Simulation summary

crystal  space group  case  theory  remark  E_surf [J m⁻²]
V6Ga2C  I4/mmm  (101) surface, 17.6 Å film  HSE06 hybrid DFT  doubtful: it includes the strain energy of another functional's geometry  2.48
ordered Ge₂.₅Si₁.₅C  Imm2, orthorhombic  (100) surface plane, 3.6 Å film  DFT-LDA  -  1.12
Nb₂Ni₆Ta₅  R3̄m, rhombohedral  (101̄1) surface plane, 4.2 Å film  PET-OMat-S (machine-learned potential)  -  2.58
AgAlCu₅Pt  R3m, rhombohedral  (112̄0) surface plane, 10.4 Å film  DFT (PBEsol)  -  1.51
AsBaSb  P2₁/m, monoclinic  (010) surface plane, 6.4 Å film  PET-MAD-S 1.6 (machine-learned potential)  -  0.62
Fe₄GaTi₅  P4/mmm, tetragonal  (101) surface plane, 11.5 Å film  SevenNet-0 (machine-learned potential)  -  2.16
AgSr₅Zn₄  P4/mmm, tetragonal  (110) surface plane, 5.4 Å film  r2SCAN meta-GGA  -  0.52
MgNbCo2  Fm-3m  (110) surface, 8.4 Å film  DFT (PBEsol)  -  2.01
Ca2PbBr6  P-31m  (10-10) surface, 6.3 Å film  HSE06 hybrid DFT  -  0.33
FeGaPt₃  C2/c, monoclinic  (010) surface plane, 21.7 Å film  SevenNet-0 (machine-learned potential)  -  1.39
AgBa₂  P3̄m1, trigonal  (101̄0) surface plane, 4.1 Å film  TM  doubtful: it includes the strain energy of another functional's geometry  0.54
NaGeP  P63mc  (11-20) surface, 7.2 Å film  DFT (PBEsol)  -  0.75
GaSc₂Zn  Fm3̄m, cubic  (110) surface plane, 9.3 Å film  HSE06 hybrid DFT  doubtful: it includes the strain energy of another functional's geometry  1.40
HfSc₅Zn₆  Cmmm, orthorhombic  (010) surface plane, 7.0 Å film  PET-OMat-S (machine-learned potential)  -  1.19
MgCd2HgTe4  R3m  (11-20) surface, 4.6 Å film  HISS  doubtful: it includes the strain energy of another functional's geometry  0.22
AgBiF₂S  Cmcm, orthorhombic  (100) surface plane, 7.6 Å film  SG4  doubtful: it includes the strain energy of another functional's geometry  0.23